Computed values

Calculations on the (11-20) surface of Mg3Hf2 [R-3m] (11.1 Å film) with r2SCAN+SOC yield a vacuum work function of 3.40 eV.

With HSEsol, we obtain for GeTi2 (0 0 1) [P4/nmm] (14.2 Å thick layer) a vacuum work function of 3.75 eV.